MS-PBEl gives the (110) surface of V8Ru (I4/mmm) (12.6 Å film) (remark: doubtful: it includes the strain energy of another functional's geometry) a surface energy of 2.9 J/m². MACE-MPA-0 (machine-learned potential) gives the (010) surface of W4Mo4Cr (Fmmm) (9.3 Å film) a surface energy of 3.4 J/m². HSE predicts that the (100) facet of Pd2YGe2 (#139) (4.2 Å thick film) (remark: doubtful: it includes the strain energy of another functional's geometry) has a surface energy of 1.3 J/m². LDA gives the (110) facet of Al3Ga2N5 (#139) (8.2 Å thick film) a surface energy of 1.4 J/m². GGA-PBEsol gives the (010) surface of In4PAs3 (Cm) (8.5 Å film) a surface energy of 0.6 J/m². r²SCAN predicts that the (110) facet of SnPt4Sc5 (#123) (9.2 Å thick film) has a surface energy of 1.1 J/m². HSE gives the (010) facet of RuLaSi2 (#11) (8.2 Å thick film) (remark: doubtful: it includes the strain energy of another functional's geometry) a surface energy of 1.5 J/m². optB86b-vdW gives the (11-20) surface of BaRh2In (R-3m) (11.5 Å film) (remark: doubtful: it includes the strain energy of another functional's geometry) a surface energy of 1.1 J/m². HSE gives the (100) facet of CaRbSb (#129) (8.0 Å thick film) a surface energy of 0.5 J/m². GGA-PBEsol gives the (100) facet of AlGaZn2Ca (#119) (4.1 Å thick film) a surface energy of 1.1 J/m². LDA predicts that the (101) facet of AuTa (#123) (11.8 Å thick film) (remark: doubtful: it includes the strain energy of another functional's geometry) has a surface energy of 2.0 J/m². TM gives the (101) facet of AlIn2Te4 (#121) (11.3 Å thick film) (remark: doubtful: it includes the strain energy of another functional's geometry) a surface energy of 0.3 J/m². GGA-PBEsol gives the (101) surface of Ca5Ag4Zn (P4/mmm) (10.7 Å film) a surface energy of 0.9 J/m². GGA-PBEsol predicts that the (110) facet of pyrite-type rhodium dioxide (10.2 Å thick film) has a surface energy of 1.9 J/m². PBEsol+U gives the (100) facet of Zn2MgS3 (#36) (11.6 Å thick film) (remark: doubtful: it includes the strain energy of another functional's geometry) a surface energy of 0.5 J/m². WC gives the (100) surface of LiAg3Cl4 (I-42m) (5.8 Å film) (remark: doubtful: it includes the strain energy of another functional's geometry) a surface energy of 0.3 J/m². MACE-MPA-0 (machine-learned potential) gives the (110) facet of NbHf2Ge (#123) (4.9 Å thick film) a surface energy of 1.6 J/m². r²SCAN predicts that the (100) facet of Ir4In2EuGe4 (#121) (10.4 Å thick film) has a surface energy of 1.9 J/m². HSE gives the (11-20) facet of PbCs2F6 (#164) (12.8 Å thick film) a surface energy of 0.2 J/m². GGA-PBEsol predicts that the (110) facet of ZnCu2Au (#47) (13.1 Å thick film) has a surface energy of 1.2 J/m². GGA-PBEsol predicts that the (10-11) facet of Au3Pt2 (#166) (7.3 Å thick film) has a surface energy of 1.6 J/m². When Cr (Im-3m) is measured, the mean surface energy is 2.3 J/m² (at the melting point). LDA gives the (001) facet of δ-chromium (12.9 Å thick film) (remark: doubtful: it includes the strain energy of another functional's geometry) a surface energy of 3.9 J/m². GGA-PBEsol gives the (11-20) facet of Ag2AuSr (#160) (7.0 Å thick film) a surface energy of 0.8 J/m². GGA-PBEsol predicts that the (001) facet of HgMgO2 (#15) (10.7 Å thick film) has a surface energy of 0.4 J/m².